Simulation summary

optB88-vdW//rev-vdW-DF2 run on NH2/Rh(111) (remark: the same calculation in rev-vdW-DF2 missed its lab check) finished: energy of formation from NH3(g) and H2(g) = -0.48 eV
rev-vdW-DF2 run on Ti(N(CH3)2) adsorbed on Si-terminated C54-TiSi2(111) finished: closest Ti(ads)–Si(surf) contact = 2.59 Å, nearest-neighbor distance from adsorbate Ti to surface Ti = 2.73 Å, Ti–C bond distance in the adsorbate = 2.64 Å, Ti–N bond distance in the adsorbate = 1.88 Å, maximum C–N bond distance in the adsorbate = 1.45 Å